Calculated properties

## Si, complex formed by Sn on a lattice site and a N interstitial defect, global-minimum configuration found for each charge state
r2SCAN results
algebraically smallest eigenvalue of Pij, the elastic dipole tensor, in the +1 charge state with EF at the valence-band edge (positive if the crystal expands): -2.7 eV
intermediate principal component of the defect elastic dipole in charge state +1, Fermi energy at the valence-band maximum, positive for a defect that expands the host: 13.2 eV
largest eigenvalue of the defect force-dipole tensor at charge +1, with the Fermi level at the valence band edge (positive when the defect expands the lattice): 21.0 eV

## amorphous InGaZnO4, Zn atom (neighbours O at 1.94, 1.97 and 2.06 Å; nearest metal Zn at 3.19 Å; 1.72 Å from the defect) at an O vacancy (charge +2; the missing O was bonded to 3 In and 1 Zn; nearest metals Zn at 1.7 Å, In at 2.2 Å, In at 2.3 Å, Ga at 3.1 Å and Ga at 3.3 Å)
LAK ΔSCF on r2SCAN geometries results
remark: not checked against measurements; a learned potential made the glass; includes a lasting rearrangement of the glass; without the cell's charged background, about 0.2 eV higher per unit of positive charge
ΔEB(Zn 2p) with respect to the pristine-film Zn average: 1.21 eV

## amorphous HfO2 film surface with an areal OH density of 6.7/nm², methoxo(methyl)bis(methylcyclopentadienyl)hafnium adsorbed on a full inhibitor layer of acetic acid (bound by AcOH + OH* → C2H3O2* + H2O; 6.7 per nm²), less one molecule per cell,, 1.19 nm² supercell, gas pressure 10 Pa
transition-state theory on rev-vdW-DF2//r2SCAN+rVV10 results
remark: not checked against measurements; one patch of a glass that a learned potential made; with estimated vibrations
lg θeq for molecular adsorption at 250 °C, with no reactions considered: -9.1

## a-SiO2 with 4.1 Si-CH3 groups/nm², etch step (*O)3Si(CH3) + H2O(g) → (*O)3Si(OH) + CH4(g) (H2O replacing CH3), scission of the 1.84 Å bond at the Si with starting bonds Si-O 1.61, 1.64, 1.66 Å and Si-C 1.84 Å, in-plane cell area 1.45 nm²
HSE06-D3(BJ)//r2SCAN+rVV10 with a CCSD(T) cluster correction results
remark: not checked against measurements; may include the release of crowding strain; one patch of a glass that a learned potential made; one site of one small amorphous model
ΔE_rxn with reactants and products at infinite separation: -1.22 eV
energy change on forming the adsorbed products from the separated reactants: -1.35 eV
desorption energy E_des of the volatile product: 0.13 eV

## Cu (Fm-3m, cubic), C trapped at a vacancy, C coordinated by 5 Cu, vacancy formation energy included, C referenced to diamond
r2SCAN results
remark: not checked against measurements
solution energy without ZPE correction: 3.59 eV

## bare Ru(0001), F atom (bonded to W, and to Ru of the surface; F-W 2.14 Å, F-surface Ru 2.22 Å) of intact adsorbed WF6, coverage 0.99 per nm²
r2SCAN ΔSCF on r2SCAN+rVV10 geometries results
remark: its lab check passed, but had no case like this
F 1s XPS peak position on a Fermi-referenced binding-energy scale calibrated with one measured line: 683.06 eV

## bare Mo(110), F atom (in F3Si; bonded to Si, and to Mo of the surface; one of 2 alike) of reacted SiF4 (split into F3Si (on Mo) and F (on Mo)), coverage 0.89 per nm²
r2SCAN on r2SCAN+rVV10 geometries results
remark: other products may be lower
ground-state Bader charge of F: -0.86 e
atoms-in-molecules (AIM) charge on F with the core vacancy present and its charge counted: -0.10 e
extra electrons in the adsorbate's Bader volumes with the core hole relative to the ground state (overestimate of charge transfer): 0.53

## Si-Ge bond-breaking step in wet etching of SiGe (modeled by the Si(GeH3)2(OH)-GeH3 cluster) by liquid water, 3 additional explicit water molecules, pure water, associative mechanism
PBE0-D3(BJ)/SMD//B3LYP-D4 results
remark: this method missed its lab check; a lower path may exist; ωB97M-V's barriers for Ge and SiGe are far above those from measured etch rates
ΔG‡ at 25 °C (maximum rise in G from the reactants or any prior minimum): 89.6 kJ mol⁻¹
log10 of the pseudo-first-order Eyring rate constant per bond in s⁻¹ at 25 °C in pure water: -2.9